formula  symmetry  functional  remark  result
TaW2Mo  Fm-3m, cubic  HSE06 hybrid DFT  doubtful: it includes the strain energy of another functional's geometry  heat of formation -0.07 eV per atom
VHfTaC3  I4mm, tetragonal  SevenNet-l3i5 (machine-learned potential)  -  atomic volume 11.1 A^3/atom